Computed values

Neutral interstitial selenium in hexagonal ordered W₀.₂₅Mo₀.₇₅Se₂ [P-6m2] (36-site supercell) was studied in PBE+D3(BJ), where its largest shift of a host atom equals 1.597 Å.